DFT results

Compound & System & Functional & Remark & Result \\
\hline
H substituting for O in a stack of amorphous HfO$_2$ sandwiched between W(110) electrodes, with 6.2 nm⁻² of excess O & 1.3 angstrom from the electrode's outer atomic plane at interface no. 1, bonding partners 1 Hf and 2 W, 8.8×10¹³ per square centimetre & DFT-r2SCAN & one site in one model; not checked against measurements & E$_f$(E$_F$,electrode) relative to molecular H$_2$ and molecular O$_2$ 3.82 eV \\
O-for-N substitution in the TiN(001)/a-HfO$_2$/TiN(001) stack & topmost electrode plane facing the oxide at interface 1, 5 Ti ligands, N$_s$ = 8.6×10¹³ cm⁻² & DFT-r2SCAN & one site in one model; not checked against measurements & E$_f$(E$_F$,electrode) relative to molecular O$_2$ and molecular N$_2$ -2.37 eV \\
interstitial hydrogen in a monoclinic ZrO$_2$(010) stack between TiN(001) electrodes, enriched by 5.5 O per nm² & interface 1, 3.3 Å on the electrode side, density per area 9.2×10¹³ cm⁻² & LAK & one site in one model; only metastable here; not checked against measurements & E$_{form}$ (E$_F$ = electrode Fermi level, μ referenced to molecular H$_2$) 2.30 eV \\
Cl in place of C in a stack of (001) monoclinic HfO$_2$ between (001) Ti$_3$AlC electrodes & located in the electrode at a distance of 0.8 Å from interface #1, CN = 6 (Ti), areal concentration 7.5×10¹³ cm⁻² & DFT-r2SCAN & one site in one model; the defect moves or rebonds away from this site; includes a wider rearrangement of the stack; far spins add noise; not checked against measurements & formation energy at the electrode's Fermi level (against Cl2 molecules and graphite) 1.40 eV \\
Mo(110)/m-HfO$_2$(010)/Mo(110) stack with an interstitial H & in monoclinic HfO$_2$, 10.2 Å from the outermost electrode plane at interface 1, 9.4×10¹³ cm⁻² & DFT-r2SCAN & one site in one model; only one void was searched; not checked against measurements & E$_{form}$ (E$_F$ = electrode Fermi level, μ referenced to molecular H$_2$) 1.23 eV \\
an O vacancy in a stack of amorphous HfO2 between TaN(001) electrodes with 4.8 more O per nm² & 4.1 Å from the electrode's outer plane at interface 1, in the amorphous HfO2, at a site bonded to 3 Hf, 8.0×10¹³ per cm² & LAK & one site in one model; includes a wider rearrangement of the stack; not checked against measurements & E$_{form}$ (E$_F$ = electrode Fermi level, μ referenced to molecular O$_2$) 5.92 eV; scavenging energy for moving this site's O into an existing N vacancy in the electrode (negative = favourable) 4.28 eV; interface segregation energy of O from this site, nearer interface (negative if favourable) 2.53 eV \\
substitutional N at the O site in orthorhombic Hf$_{0.5}$Zr$_{0.5}$O$_2$ between TiN(111) electrodes with an excess of 5.6 O per nm² & 1.3 angstrom from the electrode's outer atomic plane at interface no. 2, bonding partners 3 Ti and 1 Zr, 6.3×10¹³ per square centimetre & DFT-r2SCAN & one site in one model; not checked against measurements & E$_f$(E$_F$,electrode) relative to molecular N$_2$ and molecular O$_2$ 2.24 eV \\